First-principles data

Compound, Symmetry, Functional, V/N [Å³/atom]
Au₂RbAsS₄, I222, GAM, 29.4
SnFr₂I₄, I4/mmm, PET-MAD-S 1.6 (machine-learned potential), 53.1
GaInTe, P3m1, r2SCAN meta-GGA, 27.5
InZnNO, Pca2₁, r2SCAN meta-GGA, 13.7